Calculated properties

At the DFT-r2SCAN level, TlBi2O4Cl [P4/mmm] shows a thallium 6s occupation number per atom of 0.8, a centroid of the occupied Tl 6s PDOS (E_VBM = 0) of -5.39 eV, a thallium 6p occupation number per atom of 0.7, a centroid of the occupied Tl 6p PDOS (E_VBM = 0) of -3.22 eV, a bismuth 6s occupation number per atom of 1.7 and a centroid of the occupied Bi 6s PDOS (E_VBM = 0) of -8.34 eV.

According to DFT-r2SCAN, Al5RuLa [P4/mmm, tetragonal] has an aluminum 3p occupation number per atom of 1.9 and an occupied Al 3p band center relative to the Fermi level of -2.90 eV.

At the DFT-r2SCAN level, KYS2O8 [R-3, rhombohedral] shows an oxygen 2p occupation number per atom of 4.9 and a centroid of the occupied O 2p PDOS (E_VBM = 0) of -2.61 eV.

At the DFT-r2SCAN level, GaAu6AgSr2 [C2/m, monoclinic] shows a gallium 4p occupation number per atom of 2.7 and an occupied Ga 4p band center relative to the Fermi level of -3.46 eV.

At the r2SCAN+U level, RuNiNa4O6 [C2, monoclinic] shows a nickel 3d occupation number per atom of 8.1, a centroid of the occupied Ni 3d PDOS (E_VBM = 0) of -3.32 eV, a ruthenium 4d occupation number per atom of 5.6, a centroid of the occupied Ru 4d PDOS (E_VBM = 0) of -4.05 eV, an oxygen 2p occupation number per atom of 5.0 and a centroid of the occupied O 2p PDOS (E_VBM = 0) of -2.65 eV.

At the DFT-r2SCAN level, Co8MnLa3 [R3m, rhombohedral] shows a lanthanum 5d occupation number per atom of 2.8, an occupied La 5d band center relative to the Fermi level of -2.64 eV, a lanthanum 4f occupation number per atom of 0.3, an occupied La 4f band center relative to the Fermi level of -1.74 eV, a manganese 3d occupation number per atom of 5.5 and an occupied Mn 3d band center relative to the Fermi level of -3.05 eV.

According to DFT-r2SCAN, Fe2MoV3 [Cmmm, orthorhombic] has a vanadium 3d occupation number per atom of 3.9, an occupied V 3d band center relative to the Fermi level of -2.15 eV, a molybdenum 4d occupation number per atom of 5.5, an occupied Mo 4d band center relative to the Fermi level of -2.53 eV, an iron 3d occupation number per atom of 6.7 and an occupied Fe 3d band center relative to the Fermi level of -2.95 eV.

According to DFT-r2SCAN, Rh6LaSiSb3 [P-6m2, hexagonal] has a silicon 3p occupation number per atom of 2.6, an occupied Si 3p band center relative to the Fermi level of -4.56 eV, an antimony 5s occupation number per atom of 1.5, an occupied Sb 5s band center relative to the Fermi level of -10.58 eV, an antimony 5p occupation number per atom of 3.2 and an occupied Sb 5p band center relative to the Fermi level of -4.47 eV.

According to r2SCAN+rVV10, TcK2I4Cl2 [C2/m, monoclinic] has a chlorine 3p occupation number per atom of 5.5 and a centroid of the occupied Cl 3p PDOS (E_VBM = 0) of -2.84 eV.

At the r2SCAN+rVV10 level, C18H10S2 [P21/c] shows a carbon 2p occupation number per atom of 3.1, a hydrogen 1s occupation number per atom of 0.7, a centroid of the occupied H 1s PDOS (E_VBM = 0) of -6.42 eV, a sulfur 3p occupation number per atom of 4.0 and a centroid of the occupied S 3p PDOS (E_VBM = 0) of -4.03 eV.

At the r2SCAN+U level, CuPdF4 [Pnc2] shows a copper 3d occupation number per atom of 9.1, a centroid of the occupied Cu 3d PDOS (E_VBM = 0) of -3.73 eV, a palladium 4d occupation number per atom of 8.3, a centroid of the occupied Pd 4d PDOS (E_VBM = 0) of -1.87 eV, a fluorine 2p occupation number per atom of 5.7 and a centroid of the occupied F 2p PDOS (E_VBM = 0) of -4.13 eV.

At the DFT-r2SCAN level, V2Sc4Ge3C3 [C2/c, monoclinic] shows a scandium 3d occupation number per atom of 1.8, a vanadium 3d occupation number per atom of 3.8, an occupied V 3d band center relative to the Fermi level of -2.51 eV, a germanium 4s occupation number per atom of 1.5, an occupied Ge 4s band center relative to the Fermi level of -8.63 eV and a germanium 4p occupation number per atom of 3.0.

At the DFT-r2SCAN level, Y5RhZn4 [P4/mmm] shows an yttrium 4d occupation number per atom of 2.4, an occupied Y 4d band center relative to the Fermi level of -1.85 eV, a rhodium 4d occupation number per atom of 8.4, an occupied Rh 4d band center relative to the Fermi level of -2.34 eV, a zinc 3d occupation number per atom of 9.9 and an occupied Zn 3d band center relative to the Fermi level of -7.23 eV.

At the DFT-r2SCAN level, RhRu3Yb2Si4 [P-4m2, tetragonal] shows an ytterbium 5d occupation number per atom of 1.9, an occupied Yb 5d band center relative to the Fermi level of -3.86 eV, an ytterbium 4f occupation number per atom of 13.6, an occupied Yb 4f band center relative to the Fermi level of -0.65 eV, a ruthenium 4d occupation number per atom of 7.5 and an occupied Ru 4d band center relative to the Fermi level of -2.48 eV.

According to r2SCAN+rVV10, PaCs2I2Cl4 [I4/mmm, tetragonal] has a cesium 5p occupation number per atom of 6.0, a centroid of the occupied Cs 5p PDOS (E_VBM = 0) of -9.01 eV, a protactinium 6d occupation number per atom of 2.3, a protactinium 5f occupation number per atom of 1.9, a centroid of the occupied Pa 5f PDOS (E_VBM = 0) of -1.44 eV and an iodine 5p occupation number per atom of 5.3.

According to r2SCAN+rVV10, InLiFr2As2 [Ibam, orthorhombic] has an indium 5s occupation number per atom of 1.1, a centroid of the occupied In 5s PDOS (E_VBM = 0) of -5.54 eV, an indium 5p occupation number per atom of 1.8, an arsenic 4s occupation number per atom of 1.7, a centroid of the occupied As 4s PDOS (E_VBM = 0) of -9.65 eV and an arsenic 4p occupation number per atom of 4.3.

According to DFT-r2SCAN, TbNiGa4 [Cmcm] has a gallium 4p occupation number per atom of 2.1 and an occupied Ga 4p band center relative to the Fermi level of -3.76 eV.

According to DFT-r2SCAN, ZrHf3O [Cm, monoclinic] has a hafnium 5d occupation number per atom of 2.8, an occupied Hf 5d band center relative to the Fermi level of -1.91 eV, a zirconium 4d occupation number per atom of 3.0, an occupied Zr 4d band center relative to the Fermi level of -1.66 eV, an oxygen 2p occupation number per atom of 4.8 and an occupied O 2p band center relative to the Fermi level of -7.60 eV.

According to DFT-r2SCAN, Mg4CaBa3 [P4/mmm, tetragonal] has a barium 5p occupation number per atom of 6.0 and an occupied Ba 5p band center relative to the Fermi level of -14.24 eV.

According to DFT-r2SCAN, Cu3K3As2 [R-3m, rhombohedral] has an arsenic 4p occupation number per atom of 4.5 and a centroid of the occupied As 4p PDOS (E_VBM = 0) of -1.94 eV.

At the DFT-r2SCAN level, AuNbTa2 [Cmmm, orthorhombic] shows a tantalum 5d occupation number per atom of 4.0, an occupied Ta 5d band center relative to the Fermi level of -1.88 eV, a niobium 4d occupation number per atom of 4.2, an occupied Nb 4d band center relative to the Fermi level of -1.81 eV, a gold 5d occupation number per atom of 9.5 and an occupied Au 5d band center relative to the Fermi level of -5.32 eV.

At the DFT-r2SCAN level, Sn2Co2Th [P4/nmm, tetragonal] shows a tin 5s occupation number per atom of 1.3, an occupied Sn 5s band center relative to the Fermi level of -7.90 eV, a tin 5p occupation number per atom of 2.9 and an occupied Sn 5p band center relative to the Fermi level of -3.12 eV.

According to r2SCAN+rVV10, Sn2BaS3 [P21/m, monoclinic] has a barium 5p occupation number per atom of 6.0, a centroid of the occupied Ba 5p PDOS (E_VBM = 0) of -12.72 eV, a tin 5s occupation number per atom of 1.7, a centroid of the occupied Sn 5s PDOS (E_VBM = 0) of -5.62 eV, a tin 5p occupation number per atom of 1.9 and a sulfur 3p occupation number per atom of 4.9.

At the DFT-r2SCAN level, Rh7La2P4 [Pmn21, orthorhombic] shows a lanthanum 5d occupation number per atom of 2.2, an occupied La 5d band center relative to the Fermi level of -3.05 eV, a lanthanum 4f occupation number per atom of 0.2, an occupied La 4f band center relative to the Fermi level of -2.09 eV, a rhodium 4d occupation number per atom of 8.3 and an occupied Rh 4d band center relative to the Fermi level of -2.89 eV.